With PBEsol, we obtain for SnHfGe2 in P-4m2 (remark: doubtful) a N(E) within ~0.2 eV of EF of 0.217 states/eV per atom.
With PBEsol, we obtain for rock-salt AgF in Fm-3m (+1% biaxial strain in the (110) plane, other dimensions held) (remark: doubtful) a N(E) within ~0.2 eV of EF of 0.211 states/eV per atom.
Calculations on CuCoAl₂ in P4/mmm (+2.4% [110] uniaxial strain) with PBEsol yield a N(E) within ~0.2 eV of EF of 0.531 states/eV per atom, an average vF of 4.233 10⁵ m/s, a strain energy per atom of 4.103 meV atom⁻¹ and a σ_uniaxial (tensile > 0) of 4.413 GPa.
With WC, we obtain for CuZnSSe in P3m1 (+2% biaxial strain in the (10-10) plane, other dimensions held) a N(E) within ~0.2 eV of EF of 0.507 states/eV per atom and an average vF of 3.699 10⁵ m/s.